Computed values

A substitutional iridium atom (IrSi) in Si-I (in the q = +1 charge state) was studied in DFT-r2SCAN, where its on-site force constant of Ir (in any direction) equals 18.2 eV/Å².